Simulation summary

- germanium monophosphide (GeP) (space group C2/m, No. 12), sheet, 1 layer thick: PBE+D3(BJ) conduction band minimum below the vacuum level 3.97 eV